| compound | space group | system | functional | remark | result |
|---|---|---|---|---|---|
| pristine RuAl(110) | - | Cl atom (bonded to Si, and to Ru of the surface; one of 2 alike) of intact adsorbed SiH2Cl2, adsorbate coverage of 1.00 per nm² | PBEsol ΔSCF on r2SCAN+rVV10 geometries | not checked against measurements; at best metastable, as a reacted form is lower | Cl 2p3/2 binding energy plus the adsorbate-free surface's work function minus the 2p3/2 binding energy of Cl bonded to Si in gaseous SiH₂Cl₂ -1.12 eV |
| amorphous InZnO_x (In/Zn = 1/3) | - | O atom (neighbours Zn at 1.94 Å (which has 3 O), Zn at 1.95 Å (4 O), In at 2.10 Å (6 O), Zn at 2.16 Å (4 O); 2.48 Å from the defect) at interstitial H (charge -1; as H on metal; nearest metals Zn at 1.7 Å, Zn at 1.8 Å, Zn at 2.5 Å, Zn at 2.6 Å and Zn at 3.0 Å) | HSE06 on r2SCAN geometries | such values missed their lab check; a learned potential made the glass; usually not the lowest form at this charge; includes a lasting rearrangement of the glass | ¹⁷O NMR quadrupolar coupling parameter C_Q 2.94 MHz; quadrupolar asymmetry parameter ηQ 0.28 |
| Ge | - | nearest-neighbor B_Ge–Hᵢ pair, at the experimental lattice parameters, charge state 0, C_3v symmetry | RPBE | - | B-H bond distance at the defect in the 64-site cell with one k-point 1.284 Å |
| free pair of neutral chlorine and platinum atoms | - | most stable electronic state found, E = 0 for the dissociated atoms | scalar-relativistic CCSD(T) | not checked against measurements; lacks spin-orbit coupling, which matters here | pair potential V(r) at r = 1 Å 133.4 eV; pair potential V(r) at r = 1.1 Å 81.94 eV; pair potential V(r) at r = 1.2 Å 50.33 eV; pair potential V(r) at r = 1.3 Å 30.39 eV; pair potential V(r) at r = 1.4 Å 17.57 eV; pair potential V(r) at r = 1.5 Å 9.298 eV |
| (111) SrTiO₃/LaScO₃ perovskite SL | - | 3/1 cation-plane stacking, zero stress, P1 symmetry, pseudocubic a ≤ b ≤ c | r2SCAN+rVV10 | not checked against measurements; its symmetry isn't settled; omits the quantum motion that keeps real SrTiO3 non-polar | average polar displacement of Ti along a 0.041 Å; b component of the average Ti polar displacement 0.038 Å; mean polar off-centring of titanium along the c axis 0.037 Å |
| the reaction CH3C(O)O* → CH2C(O)O* + H* on Ir(111) | - | - | r2SCAN+rVV10//rev-vdW-DF2 | the same calculation in rev-vdW-DF2 missed its lab check | activation energy from the adsorbed reactant 1.21 eV |
| Zn2SnO4 | P4122 | Ca on Sn's site | DD-RSH-CAM | the carriers may be the host's own; a charge may not be stable; the host's gap may be too wide | (2+/+) level relative to the valence band maximum 1.27 eV; (2+/+) level's depth below the conduction band minimum 3.51 eV |
| H/Si(111), coverage 3.9 H nm⁻², adsorbed on the clean 2×2 adatom/rest-atom reconstruction | - | removal of one surface atom as SiH2(g), simulation cell with a 1.53 nm² cross-section parallel to the surface | RPBE//r2SCAN+rVV10 | not checked against measurements; an upper bound | E_removal (easiest site found, any ligands from the surface) 4.56 eV |
| InGaZnO4 | P2/m | Rh on Ga's site, with its cations ordered, net spin 1 μB at charge +1 and 2 μB at charge 0 | r2SCAN meta-GGA | such barriers missed their lab check, and real ones can be far lower | classical electron capture barrier at charge +1 from the configuration coordinate diagram 0.00 eV; nonradiative electron capture barrier in the Marcus approximation, charge state +1 before capture 0.00 eV; classical activation energy for hole capture at charge 0, from the CC diagram 0.00 eV; Marcus-theory energy barrier to hole capture, initial charge 0 0.01 eV |
| pristine Ru(0001) | - | reaction [C4H9S]* + AlMe3 → Me* + [C4H9S]AlMe2 (AlMe3 = trimethylaluminium) at a full inhibitor layer of butanethiol (bound by BuSH → C4H9S* + ½ H2; 5.7 per nm²), at a gas pressure of 10 Pa, in a 1.57 nm² simulation cell | transition-state theory on r2SCAN+rVV10 | not checked against measurements; from a constrained structure, not a true saddle; the top may be a constrained point on the way into the layer; with estimated vibrations | log10 of net reaction events per site per second at 150 °C, disregarding competing reactions -18.6; log10 of net reaction events per site per second at 250 °C, disregarding competing reactions -14.8; log10 of net reaction events per site per second at 350 °C, disregarding competing reactions -12.3 |
| HfO₂ on (001)-oriented Si | - | Hf atom (bonded to 6 O at 1.95 to 2.54 Å; 5.3 Å into the amorphous HfO2 from the interface) in a stack | r2SCAN ΔSCF on HSE06 geometries | atoms' shifts narrowly missed their lab check; one small model of the interface; a final state kept from drawing electrons into an empty level; the frozen core made Hf's shifts 21% too large in test molecules | Hf 4f chemical shift from the average binding energy in the bulk-like region of the amorphous HfO₂ 0.28 eV |
| inward diffusion of H at the Pd(111) surface | - | 1.7 H atoms/nm², from its most stable site up to 2.15 Å deep to that 2.15 to 4.3 Å deep | RPBE on rescaled rev-vdW-DF2 geometries | - | ZPE-uncorrected overall barrier 0.28 eV |
| RhSi | P2₁3, No. 198 | Cl_Si | r2SCAN meta-GGA | - | Ω_rel (supercell size: 216 sites) 6.9 Å^3; distance from the point-defect atom to the closest rhodium atom 2.45 Å; distance of the Cl defect atom from the centre of its site 0.16 Å; Bader charge on the Cl point-defect atom -0.43 e |
| a-Al₂O₃ (7.2 OH/nm²) | - | reaction O-H* + Ru(EtCp)2 → O-Ru(EtCp)* + EtCpH (Ru(EtCp)2 = bis(ethylcyclopentadienyl)ruthenium) at a full inhibitor layer of aniline (bound by aniline + OH* → C6H6N* + H2O; 4.5 per nm²), at a gas pressure of 10 Pa, in a 1.11 nm² simulation cell | transition-state theory on rev-vdW-DF2//r2SCAN+rVV10 | not checked against measurements; from a constrained structure, not a true saddle; one patch of a glass that a learned potential made; the slab has a lower form; with estimated vibrations | log10[k(250 °C)/s⁻¹] for the adsorbed precursor state reacting -77.6 |
| gas-phase ion-pair formation e⁻ + HfI(NMe2)3 → Hf(NMe2)3⁺ + I⁻ + e⁻ | - | - | PBE0-D3(BJ)//ωB97X-D3(BJ) | not checked against measurements | thermochemical onset at 0 K 6.53 eV |
| gaseous ZnCl(NiPr2) | - | name: chloro(diisopropylamido)zinc | PBE0-D3(BJ)//ωB97X-D3(BJ) | not checked against measurements | vertical IE 7.60 eV; IE_ad 7.37 eV; EA_adiab 0.42 eV; anion VDE 1.65 eV |